Crystal	Case	Method	Remark	Result
single phosphorus atom on the (111) face of iridium	-	transition-state theory on RPBE with r2SCAN+rVV10's prefactor	the same calculation in r2SCAN+rVV10 missed its lab check on barriers	hopping rate per path in the easiest direction at 25 °C 23000 s⁻¹; hopping rate per path in the easiest direction at 100 °C 1.1e+06 s⁻¹; hopping rate per path in the easiest direction at 250 °C 9.3e+07 s⁻¹; hopping rate per path in the easiest direction at 400 °C 1.1e+09 s⁻¹
a-InGaZnO4 (cooling rate 3 K/ps)	H atom (neighbours Ga at 1.64 Å (which has 3 O), Zn at 1.71 Å (3 O); nearest O at 2.75 and 2.76 Å) at an O vacancy holding two H (charge 0; as two H on metals; the missing O was bonded to 1 In, 1 Ga and 2 Zn; nearest metals Ga at 1.9 Å, Zn at 2.2 Å, In at 2.4 Å, Zn at 2.5 Å and Ga at 3.5 Å)	LAK on r2SCAN geometries	such values missed their lab check, which had only other elements; a learned potential made the glass	²H C_Q 0.081 MHz; electric field gradient asymmetry parameter 0.27